- Zr₂TiSi₂ [#127], (100) facet, 6.8-Å-thick slab: GAM DOS within ~0.2 eV of EF 1.293 states/eV per atom
- CaIr₂B₂ [#70], (010) facet, 9.2-Å-thick slab: r2SCAN+SOC DOS within ~0.2 eV of EF 0.381 states/eV per atom
- Mn₂Co₄Ga₂C [#139], (101) facet, 4.2-Å-thick slab: DFT-PBEsol DOS within ~0.2 eV of EF 1.058 states/eV per atom, DOS spin polarization near EF -50.98 %, highest spin moment of any atom 2.912 μB
- ordered Ba₀.₇₅Sr₀.₂₅ [#187], (112̄0) facet, 8.6-Å-thick slab: LDA (VWN) (remark: doubtful) DOS within ~0.2 eV of EF 1.534 states/eV per atom
- CaY₂As₂ [#127], (100) facet, 11.6-Å-thick slab: optB88-vdW DOS within ~0.2 eV of EF 0.455 states/eV per atom
- CaMgPt₂Al [#119], (100) facet, 6.1-Å-thick slab: DFT-PBEsol (remark: doubtful) DOS within ~0.2 eV of EF 0.326 states/eV per atom
- Ta₄Nb₃ [#166], (0001) facet, 13.2-Å-thick slab: DFT-HSE06 DOS within ~0.2 eV of EF 0.945 states/eV per atom
- Zr₂AuAl₂ [#127]: DFT-PBEsol DOS within ~0.2 eV of EF 0.365 states/eV per atom, Hill shear modulus 82.67 GPa, Hill-averaged Young's modulus 203.8 GPa, elastic constant C11 223.2 GPa, elastic constant C12 97.32 GPa, elastic constant C13 81.11 GPa